Simulation summary

Compound	Case	Functional	Mean Bader charge on Ca atoms [e]	Mean Bader charge on Hf atoms [e]	Mean Bader charge on Zr atoms [e]	Mean Bader charge on O atoms [e]
polar Pca2₁ phase of Hf0.5Zr0.5O2 with 6.25 cat.% Ca and compensating vacancies on 3.12% of O sites	on a (001) polar-phase template at -2% epitaxial strain, in its own energetically favored orientation, one Hf15Zr15Ca2O62 quasirandom configuration	r2SCAN+rVV10	1.58	2.72	2.68	-1.36